MgCo2 [P63/mmc]
functional: DFT-r2SCAN
mean density of states in a window of roughly ±0.4 eV centred on EF: 0.792 states/eV per atom
spin polarization P close to the Fermi level: -61.21 %
maximum spin magnetic moment on a single atom: 1.827 Bohr magnetons